Computed values

BaPd2Zn2 [Fddd] by DFT (r2SCAN) → formation energy -0.55 eV/atom
orthorhombic Zr-Pd-Au compound ZrPd5Au2 [Pbam, #55] by DFT (r2SCAN) → formation energy -0.48 eV/atom
monoclinic RaNb2O6 (radium niobium oxide) [P21/c, #14] by DFT (r2SCAN) → formation energy -3.08 eV/atom
monoclinic Rb6I2BrCl3 [C2/m, #12] by r2SCAN+rVV10 → formation energy -2.02 eV/atom
rhombohedral Pd-Zn-In compound Pd3ZnIn3 [R-3m, #166] by DFT (r2SCAN) → formation energy -0.46 eV/atom
CaLaPt2P2 [P-3m1] by DFT (r2SCAN) → formation energy -1.41 eV/atom
monoclinic Rb3Ti3Te11 (rubidium titanium telluride) [P21/c, #14] by r2SCAN+rVV10 → formation energy -0.84 eV/atom
K2LiGaAs2 [Cmce] by DFT (r2SCAN) → formation energy -0.72 eV/atom
monoclinic Y6Zn2S (yttrium zinc sulfide) [P21/c, #14] by DFT (r2SCAN) → formation energy -0.66 eV/atom
monoclinic Pb2CdOsO6 (lead cadmium osmium oxide) [P21/c, #14] by DFT (r2SCAN) → formation energy -1.23 eV/atom
trigonal AgTlSbBr6 [P-31c, #163] by r2SCAN+rVV10 → formation energy -0.58 eV/atom
orthorhombic FrEuI3 (francium europium iodide) [Cmcm, #63] by r2SCAN+rVV10 → formation energy -1.83 eV/atom
tetragonal Y2IrCuC (yttrium iridium copper carbide) [P4/mmm, #123] by DFT (r2SCAN) → formation energy -0.53 eV/atom
tetragonal UAg2CeO2Te2 [P4mm, #99] by DFT (r2SCAN) → formation energy -1.88 eV/atom
monoclinic AmI3O9 [P21/c, #14] by DFT (r2SCAN) → formation energy -0.93 eV/atom
RaPd(SeO3)2 [C2/c] by DFT (r2SCAN) → formation energy -1.37 eV/atom
tetragonal Mg2FeRh4Ge (magnesium iron rhodium germanide) [P4/mmm, #123] by DFT (r2SCAN) → formation energy -0.54 eV/atom
Ba2In2Sb2P [P-1] by r2SCAN+rVV10 → formation energy -0.77 eV/atom
monoclinic Tl2BaNbCl8 (thallium barium niobium chloride) [P2/m, #10] by r2SCAN+rVV10 → formation energy -1.77 eV/atom
C17H18OS2 [Iba2] by r2SCAN+rVV10 → formation energy -0.07 eV/atom
monoclinic CdNiPuO6 (cadmium nickel plutonium oxide) [C2/c, #15] by r2SCAN+U → formation energy -1.74 eV/atom
monoclinic Li4CoRuO6 (lithium cobalt ruthenium oxide) [C2, #5] by r2SCAN+U → formation energy -1.81 eV/atom
tetragonal NdIr2Si2 (neodymium iridium silicide) [P4/nmm, #129] by DFT (r2SCAN) → formation energy -1.12 eV/atom
triclinic MnRb2GeI6 [P1, #1] by r2SCAN+U+rVV10 → formation energy -1.00 eV/atom